H-covered Ge(111) with one adatom bound to each topmost Ge, etch step (*Ge)GeHF2 + HF(g) → *GeH + GeHF3(g) (HF breaking the last Ge-Ge back bond), cell area 1.25 nm²
functional: r2SCAN+rVV10
remark: not checked against measurements
E_ads of the reactant (negative if bound): -0.38 eV
E(separated products) − E(separated reactants): 0.08 eV
energy of the adsorbed products relative to the separated reactants: -0.15 eV
desorption energy E_des of the volatile product: 0.23 eV

α-cristobalite SiO2(101) with a single-silanol density of 4.9 nm⁻², reaction Sn-O-H* + InMe3 → Sn-O-InMe2* + CH4 (next cycle's ligand exchange; following O-H* + SnCl4 → O-SnCl3* + HCl and then O-SnCl3* + H2O → O-SnCl2(OH)* + HCl and then O-SnCl2(OH)* + H2O → O-SnCl(OH)2* + HCl and then O-SnCl(OH)2* + H2O → O-Sn(OH)3* + HCl; the grafted Sn is bonded to one O and one OH of the surface), cell area 1.63 nm²
functional: HSE06-D3(BJ)//r2SCAN+rVV10 with a ωB97M-V cluster correction
remark: not checked against measurements; the starting surface has a lower form
E_ads before reaction (negative = bound): -1.05 eV

H-covered Si(110) with one adatom bound to each topmost Si, etch step (*Si)(*SiH)2Si(NH2) + HCl(g) → (*Si)(*SiH)SiCl(NH2) + *SiH2 (HCl breaking the Si-Si chain bond), cell area 1.25 nm²
functional: r2SCAN+rVV10
remark: not checked against measurements
E_ads of the reactant (negative if bound): -0.42 eV
energy of the product state with respect to the non-interacting reactants: 0.77 eV
product energy relative to the separated reactants at the best site found: 0.49 eV

pristine α-Al2O3(1-102), etch step Cl2(g) → Cl (on 1 Al) + Cl (on 1 O) (Cl2 breaking its Cl-Cl bond), cell area 1.22 nm²
functional: RPBE//r2SCAN+rVV10
remark: not checked against measurements
E_ads of the reactant (negative if bound): -0.18 eV
energy of the product state with respect to the non-interacting reactants: 0.22 eV

β-Si3N4(0001) with 6.0 NH2 and 6.0 NH per nm², reaction N-H* + SiH2(NMe2)2 → N-SiH2(NMe2)* + HNMe2 (first ligand exchange), 1.50 nm² cell
functional: rev-vdW-DF2//r2SCAN+rVV10
remark: not checked against measurements
E_ads before reaction (negative = bound): -0.48 eV
E(separated products) − E(separated reactants): -0.31 eV
final-state energy with the by-product desorbed, referenced to the isolated reactants (best site found): -0.38 eV
ΔE (separated reactants → adsorbed products, before desorption): -0.53 eV
desorption energy of the gaseous byproduct: 0.22 eV

hydroxylated (-111) surface of monoclinic HfO2, bearing 2.3 terminal and 2.3 bridging OH groups per square nanometre, reaction O-H* + VO(OiPr)3 → O-VO(OiPr)2* + iPrOH (first ligand exchange), 1.31 nm² supercell
functional: r2SCAN+rVV10
remark: not checked against measurements
reactant adsorption energy (negative if bound): -2.72 eV
energy of reaction between isolated reactants and isolated products: -2.46 eV
reaction energy ΔE, separated reactants → adsorbed products (before desorption): -2.25 eV

5-coordinated surface site of ScF3 (100), ligand transfer F* + TiCl4 → Cl* + TiFCl3, which hands Cl to a top Sc atom (originally bonded to 5 F; already with 1 Cl in place of as many F), 1.62 nm² supercell
functional: rev-vdW-DF2//r2SCAN+rVV10
remark: not checked against measurements
reactant adsorption energy before reaction (negative means binding): -0.92 eV

LaF3(0001), ligand transfer F* + AlH(CH3)2 → H* + AlF(CH3)2, which hands H to a top La atom (originally bonded to 9 F), 1.33 nm² cell
functional: r2SCAN+rVV10
remark: not checked against measurements
reactant adsorption energy before reaction (negative means binding): -1.81 eV

clean Sc2O3(111) surface of the bixbyite phase, ligand transfer O* + SOCl2 → O-SOCl* + Cl*, which hands Cl to a top Sc atom (originally bonded to 5 O), 1.67 nm² supercell
functional: ωB97M-V//r2SCAN+rVV10
remark: not checked against measurements
reactant adsorption energy before reaction (negative means binding): -0.97 eV

otherwise clean GaP(001)-2×4 with mixed dimers, reaction AsH3(g) + Cl* → AsH2* + HCl(g) (exchange with a surface group; the molecule's H atom bonds to the surface group's Cl atom, and the rest of the molecule stays on the surface) at a surface Ga atom, H on an adjacent P atom, 2.36 nm² surface cell
functional: HSE06-D3(BJ)//r2SCAN+rVV10
remark: not checked against measurements; includes a rearrangement of the surface; that state lies past the path's highest saddle
E_ads before reaction (negative = bound): -1.10 eV

clean anatase TiO2(001), etch step CH3F(g) → CH3 (on 1 O) + F (on 1 Ti), with the surface's Ti-O parted (CH3F breaking its C-F bond), 1.28 nm² supercell
functional: ωB97M-V//r2SCAN+rVV10
remark: not checked against measurements; the surface is metastable, as it has a lower form
reactant adsorption energy before reaction (negative means binding): -0.76 eV
reaction energy ΔEr from the isolated reactants to the product: -2.51 eV

H-covered (0001) surface of InN, reaction N2H4(g) + H* → N2H3* + H2(g) (exchange with a surface group; the molecule's H atom bonds to the surface group's H atom, and the rest of the molecule stays on the surface) at a surface In atom, H adatoms at 0.75 per surface atom, 1.30 nm² cell
functional: HSE06-D3(BJ)//r2SCAN+rVV10
remark: not checked against measurements; other bonds change too
reactant adsorption energy (negative if bound): -1.94 eV
energy of reaction between isolated reactants and isolated products: -0.90 eV
reaction energy ΔE, separated reactants → adsorbed products (before desorption): -1.03 eV
desorption energy E_des (gaseous product): 0.13 eV

unpassivated clean InAs(110) surface, reaction Sb(CH3)3(g) → Sb(CH3)2* + CH3* (dissociative adsorption; Sb(CH3)2 goes to the As atom and CH3 to the In atom) at two bonded surface atoms (bare In and bare As), 1.57 nm² supercell
functional: r2SCAN+rVV10
remark: not checked against measurements
reactant adsorption energy (negative if bound): -1.03 eV
overall reaction energy, from the separated reactants to the product: -1.04 eV

otherwise clean AlN(11-20), reaction H2O(g) + H* → OH* + H2(g) (exchange with a surface group; the molecule's H atom bonds to the surface group's H atom, and the rest of the molecule stays on the surface) at a surface Al atom, 1.07 nm² cell
functional: HSE06-D3(BJ)//r2SCAN+rVV10
remark: not checked against measurements
E_ads before reaction (negative = bound): -2.06 eV
E(separated products) − E(separated reactants): -0.48 eV
ΔE (separated reactants → adsorbed products, before desorption): -0.79 eV
desorption energy of the gaseous byproduct: 0.31 eV

otherwise H-saturated Ge(001)(2×1), reaction Si2H6(g) → SiH3* + SiH3* (dissociative adsorption; SiH3 goes to the Ge atom and SiH3 to the Sn atom) at neighbouring atoms of two dimers in one row (bare Ge and bare Sn), 2.56 nm² supercell
functional: RPBE//r2SCAN+rVV10
remark: not checked against measurements
reactant adsorption energy (negative if bound): 0.23 eV
overall reaction energy, from the separated reactants to the product: -1.06 eV

clean GaN(10-10), with one Si atom in the nearest like top site that isn't bonded to the site, reaction NH3(g) → NH2* + H* (dissociative adsorption; NH2 goes to the Ga atom and H to the N atom) at two bonded surface atoms (bare Ga and bare N), 1.32 nm² cell
functional: rev-vdW-DF2//r2SCAN+rVV10
remark: not checked against measurements; the adsorbed state is at another site
reactant adsorption energy (negative if bound): -1.88 eV

O(2×1)/W(110) (θ = 0.50 ML, threefold hollow), reaction NH3 → NH2* + H* (dissociative adsorption), 1.13 nm² supercell
functional: rev-vdW-DF2//r2SCAN+rVV10
remark: not checked against measurements
reactant adsorption energy (negative if bound): -1.09 eV
overall reaction energy, from the separated reactants to the product: -1.53 eV

hydroxylated bixbyite Y2O3(111) surface with a bridging OH density of 3.1 nm⁻², reaction O-H* + AlMe3 → O-AlMe2* + CH4 (first ligand exchange), 1.94 nm² supercell
functional: rev-vdW-DF2//r2SCAN+rVV10
remark: not checked against measurements
reactant adsorption energy (negative if bound): -2.38 eV
energy of reaction between isolated reactants and isolated products: -1.84 eV
best-site reaction energy including product desorption, from separated reactants to separated products (best of the sites found): -2.54 eV
reaction energy ΔE, separated reactants → adsorbed products (before desorption): -2.00 eV
desorption energy E_des (gaseous product): 0.16 eV

otherwise clean GaAs(001)-c(4×4)α, reaction AsH2C(CH3)3(g) + CH3* → AsHC(CH3)3* + CH4(g) (exchange with a surface group; the molecule's H atom bonds to the surface group's C atom, and the rest of the molecule stays on the surface) at a surface Ga atom, a neighbouring As bears H, the dimer is the middle one of its block, 1.28 nm² cell
functional: HSE06-D3(BJ)//r2SCAN+rVV10
remark: not checked against measurements
reactant adsorption energy (negative if bound): -1.17 eV
energy of reaction between isolated reactants and isolated products: -0.27 eV
reaction energy ΔE, separated reactants → adsorbed products (before desorption): -0.50 eV
desorption energy E_des (gaseous product): 0.23 eV

ZnF2(110) surface, ligand transfer F* + SiCl(CH3)3 → Cl* + SiF(CH3)3, which hands Cl to a top Zn atom (originally bonded to 5 F), 1.65 nm² supercell
functional: r2SCAN+rVV10
remark: not checked against measurements
reactant adsorption energy before reaction (negative means binding): -1.13 eV
E_rxn, isolated reactants to isolated products: -0.50 eV
reaction energy before product desorption, relative to the separated reactants: -1.23 eV
desorption energy of the product molecule: 0.72 eV
ΔEr between separated reactants and separated products, surface in its lowest-lying structure found: -0.65 eV

2×1-reconstructed Si0.5Ge0.5(100) surface, one F per dimer atom, etch step (*Ge)2(*SiF)GeF + HF(g) → (*Ge)2GeF2 + *SiHF (HF breaking the Ge-Si dimer bond), 1.22 nm² supercell
functional: ωB97M-V//r2SCAN+rVV10
remark: not checked against measurements; one random arrangement of the alloy
reactant adsorption energy before reaction (negative means binding): -0.56 eV

β-ZrF4(-111), ligand transfer F* + HCOOH → HCOO* + HF, which hands HCOO to a top Zr atom (originally bonded to 6 F), 1.80 nm² cell
functional: HSE06-D3(BJ)//r2SCAN+rVV10
remark: not checked against measurements
reactant adsorption energy before reaction (negative means binding): -1.14 eV
reaction energy before product desorption, relative to the separated reactants: 0.35 eV
ΔEr between separated reactants and separated products, surface in its lowest-lying structure found: 0.13 eV

monoclinic ZrO2(-111) with a hydroxylated surface: terminal OH 2.3 nm⁻², bridging OH 2.3 nm⁻², H2O 2.3 nm⁻², reaction O-H* + Ta(NMe2)5 → O-Ta(NMe2)4* + HNMe2 (first ligand exchange), 1.33 nm² supercell
functional: ωB97M-V//r2SCAN+rVV10
remark: not checked against measurements
reactant adsorption energy (negative if bound): -1.02 eV
energy of reaction between isolated reactants and isolated products: -0.70 eV
best-site reaction energy including product desorption, from separated reactants to separated products (best of the sites found): -1.74 eV
reaction energy ΔE, separated reactants → adsorbed products (before desorption): -1.52 eV
desorption energy E_des (gaseous product): 0.82 eV

hydroxylated wurtzite ZnO(0001) with 5.6 bridging OH/nm², reaction O-Sn(OMe)3* + H2O → O-Sn(OH)(OMe)2* + MeOH (co-reactant's ligand exchange; following O-H* + Sn(OMe)4 → O-Sn(OMe)3* + MeOH; the grafted Sn is bonded to one O and one OH of the surface), 1.08 nm² supercell
functional: ωB97M-V//r2SCAN+rVV10
remark: not checked against measurements; the polar slab has an unscreened field
reactant adsorption energy (negative if bound): -1.19 eV
energy of reaction between isolated reactants and isolated products: -0.02 eV
reaction energy ΔE, separated reactants → adsorbed products (before desorption): -0.66 eV
desorption energy E_des (gaseous product): 0.64 eV